Calculated properties

| compound | space group | method | remark | result |
|---|---|---|---|---|
| SnSbBS<sub>4</sub> | P2<sub>1</sub>, #4 | GW (G0W0 from r2SCAN) | - | theoretical minimum vertical gap between the valence and conduction bands 2.77 eV; renormalisation factor Z at the valence-band maximum 0.77; quasiparticle weight at the conduction band minimum 0.78; theoretical E<sub>g</sub> (with SOC) 2.59 eV; theoretical minimum direct band gap with spin-orbit coupling 2.75 eV |
| Cu<sub>4</sub>LaSr<sub>3</sub>O<sub>8</sub> | Pmc2<sub>1</sub>, #26 | r2SCAN meta-GGA | - | theoretical minimum vertical gap between the valence and conduction bands 0.42 eV |
| AuNa<sub>3</sub>K<sub>2</sub>O<sub>4</sub> | C2/m, #12 | HSE06 hybrid DFT | - | theoretical minimum vertical gap between the valence and conduction bands 3.60 eV; theoretical E<sub>g</sub> (with SOC) 3.23 eV; theoretical minimum direct band gap with spin-orbit coupling 3.47 eV |
| ULiNa<sub>2</sub>Cl<sub>6</sub> | R3, #146 | r2SCAN+U | - | theoretical minimum vertical gap between the valence and conduction bands 2.64 eV; theoretical E<sub>g</sub> (with SOC) 2.43 eV |
| CsBaP3 | C2/m | HSE06 hybrid DFT | - | theoretical minimum vertical gap between the valence and conduction bands 1.45 eV; theoretical E<sub>g</sub> (with SOC) 1.29 eV |
| SnAl<sub>2</sub>Br<sub>8</sub> | C2/m, #12 | HSE06 hybrid DFT | - | theoretical minimum vertical gap between the valence and conduction bands 4.20 eV; theoretical E<sub>g</sub> (with SOC) 3.77 eV; theoretical minimum direct band gap with spin-orbit coupling 4.08 eV |
| Zn4TeSe3 | P-43m | GW (G0W0 from r2SCAN) | - | theoretical minimum vertical gap between the valence and conduction bands 2.43 eV; renormalisation factor Z at the valence-band maximum 0.78; quasiparticle weight at the conduction band minimum 0.81; theoretical E<sub>g</sub> (with SOC) 2.26 eV; theoretical minimum direct band gap with spin-orbit coupling 2.26 eV |
| C<sub>10</sub>H<sub>8</sub>N<sub>6</sub>O<sub>7</sub> | P-1, #2 | HSE06 hybrid DFT | - | theoretical minimum vertical gap between the valence and conduction bands 2.95 eV; theoretical E<sub>g</sub> (with SOC) 2.71 eV |
| CuCs<sub>2</sub>Cl<sub>5</sub> | I4mm, #107 | HSE06 hybrid DFT | - | theoretical minimum vertical gap between the valence and conduction bands 1.34 eV; theoretical E<sub>g</sub> (with SOC) 1.06 eV |
| InTl<sub>3</sub>Cs<sub>2</sub>Br<sub>6</sub> | C2/m, #12 | HSE06 hybrid DFT | - | theoretical minimum vertical gap between the valence and conduction bands 3.15 eV; theoretical E<sub>g</sub> (with SOC) 2.99 eV; theoretical minimum direct band gap with spin-orbit coupling 3.01 eV |
| Ca<sub>4</sub>RaTe<sub>5</sub> | C2/m, #12 | HSE06 hybrid DFT | - | theoretical minimum vertical gap between the valence and conduction bands 2.82 eV; theoretical E<sub>g</sub> (with SOC) 1.99 eV; theoretical minimum direct band gap with spin-orbit coupling 2.57 eV |
| SrMn3(PO4)3 | Imma | HSE06 hybrid DFT | - | theoretical minimum vertical gap between the valence and conduction bands 1.68 eV |
| SrLaAuTe2S | Cmcm | HSE06 hybrid DFT | - | theoretical minimum vertical gap between the valence and conduction bands 1.43 eV; theoretical E<sub>g</sub> (with SOC) 1.29 eV; theoretical minimum direct band gap with spin-orbit coupling 1.29 eV |
| PdCu<sub>2</sub>LiCl<sub>6</sub> | P1, #1 | r2SCAN meta-GGA | - | theoretical minimum vertical gap between the valence and conduction bands 0.20 eV |
| MnTi<sub>3</sub>Sb<sub>2</sub>P<sub>6</sub>O<sub>24</sub> | P1, #1 | HSE06 hybrid DFT | - | theoretical minimum vertical gap between the valence and conduction bands 1.44 eV; theoretical E<sub>g</sub> (with SOC) 1.44 eV |
| ZnO<sub>2</sub>Cl<sub>2</sub> | P-1, #2 | r2SCAN+rVV10 | - | theoretical minimum vertical gap between the valence and conduction bands 3.12 eV |
| PmPuO4 | R-3m | HSE06 hybrid DFT | 4f levels left out | theoretical minimum vertical gap between the valence and conduction bands 2.80 eV |
| WCrTlO<sub>6</sub> | P312, #149 | r2SCAN+U | - | theoretical minimum vertical gap between the valence and conduction bands 1.19 eV; theoretical E<sub>g</sub> (with SOC) 1.07 eV |
| IrFe<sub>2</sub>Sr<sub>3</sub>O<sub>9</sub> | P-3m1, #164 | HSE06 hybrid DFT | - | theoretical minimum vertical gap between the valence and conduction bands 1.64 eV |
| C<sub>14</sub>H<sub>11</sub>N<sub>3</sub>O<sub>4</sub> | P2<sub>1</sub>, #4 | r2SCAN+rVV10 | - | theoretical minimum vertical gap between the valence and conduction bands 2.38 eV |
| Ac<sub>2</sub>PH<sub>2</sub>Br | P-3m1, #164 | HSE06 hybrid DFT | - | theoretical minimum vertical gap between the valence and conduction bands 2.28 eV; theoretical E<sub>g</sub> (with SOC) 2.27 eV; theoretical minimum direct band gap with spin-orbit coupling 2.27 eV |
| UFrF<sub>6</sub> | R-3, #148 | r2SCAN+U | - | theoretical minimum vertical gap between the valence and conduction bands 3.03 eV; theoretical E<sub>g</sub> (with SOC) 2.72 eV |
| PuCrAcO<sub>6</sub> | P-31c, #163 | HSE06 hybrid DFT | - | theoretical minimum vertical gap between the valence and conduction bands 1.98 eV |
| tetragonal scheelite bismuth orthovanadate | - | HSE06 hybrid DFT | - | theoretical minimum vertical gap between the valence and conduction bands 3.37 eV; theoretical E<sub>g</sub> (with SOC) 3.10 eV; theoretical minimum direct band gap with spin-orbit coupling 3.18 eV |
| PuCs<sub>2</sub>F<sub>6</sub> | P-3m1, #164 | HSE06 hybrid DFT | - | theoretical minimum vertical gap between the valence and conduction bands 3.98 eV |
| Ag7PS6 | P213 | HSE06 hybrid DFT | - | theoretical minimum vertical gap between the valence and conduction bands 1.97 eV; theoretical E<sub>g</sub> (with SOC) 1.91 eV |
| PaTlLiS<sub>3</sub> | Cmcm, #63 | HSE06 hybrid DFT | - | theoretical minimum vertical gap between the valence and conduction bands 2.33 eV |
| GaBaF<sub>5</sub> | C2/c, #15 | HSE06 hybrid DFT | - | theoretical minimum vertical gap between the valence and conduction bands 8.32 eV; theoretical E<sub>g</sub> (with SOC) 8.31 eV |
| RaAcAgS3 | C2/m | HSE06 hybrid DFT | - | theoretical minimum vertical gap between the valence and conduction bands 2.23 eV; theoretical E<sub>g</sub> (with SOC) 2.21 eV; theoretical minimum direct band gap with spin-orbit coupling 2.21 eV |
| Ga<sub>4</sub>GeSb<sub>2</sub>Te | I-42m, #121 | HSE06 hybrid DFT | - | theoretical minimum vertical gap between the valence and conduction bands 0.91 eV; theoretical E<sub>g</sub> (with SOC) 0.69 eV; theoretical minimum direct band gap with spin-orbit coupling 0.69 eV |
| ReCs<sub>2</sub>OCl<sub>5</sub> | I4mm, #107 | HSE06 hybrid DFT | - | theoretical minimum vertical gap between the valence and conduction bands 2.15 eV; theoretical E<sub>g</sub> (with SOC) 2.19 eV; theoretical minimum direct band gap with spin-orbit coupling 2.19 eV |
| Sc3Cu3Sb4 | I-43d | HSE06 hybrid DFT | - | theoretical minimum vertical gap between the valence and conduction bands 0.64 eV; theoretical E<sub>g</sub> (with SOC) 0.45 eV; theoretical minimum direct band gap with spin-orbit coupling 0.55 eV |